First-principles data

bare (0001) face of ruthenium, reaction HfCpCl3 → Hf(C5H5)Cl2* + Cl* (HfCpCl3 = trichloro(cyclopentadienyl)hafnium) at a full inhibitor layer of (dimethylamino)trimethylsilane (bound by SiMe3(NMe2) → SiC5H14N* + ½ H2; 1.9 per nm²), less one molecule per cell,, supercell area 1.57 nm², p_gas = 10 Pa | transition-state theory on r2SCAN+rVV10 (remark: not checked against measurements; an unconfirmed saddle; the product can fall back, so it assumes a further step that takes 1 s; with estimated vibrations) | log₁₀ of the net reaction rate per surface site (s⁻¹) at 150 °C, side reactions ignored: 0.5 | log₁₀ of the net reaction rate per surface site (s⁻¹) at 250 °C, side reactions ignored: 0.5 | log₁₀ of the net reaction rate per surface site (s⁻¹) at 350 °C, side reactions ignored: 0.6
gaseous Ti(SH)2, name: bis(sulfanyl)titanium | CCSD(T)//ωB97X-D3(BJ) (remark: not checked against measurements; spin-contaminated) | EA_v: 1.23 eV
gaseous PO(OH)2⁺, singlet, cation of: dihydroxooxophosphorus | ωB97X-D3(BJ) | ZPVE: 0.939 eV | lowest harmonic frequency: 387 cm⁻¹ | ω_max (harmonic): 3717 cm⁻¹
polar orthorhombic (Pca21) ZrO2 with Si on 6.25% of the cation sites, 0% biaxially strained (111) film, disorder represented by a single Zr30Si2O64 SQS, concerted polarization flip via Pbcm as the oxygens pass between cations from one side of their plane to the other | LDA (remark: the same calculation in r2SCAN+rVV10 missed its lab check; real films switch at far lower fields) | forward-switching intrinsic Ec, from the steepest gradient of the energy–polarization path: 17.0 MV/cm | intrinsic coercive field from the maximum slope of the switching path, backward: 19.7 MV/cm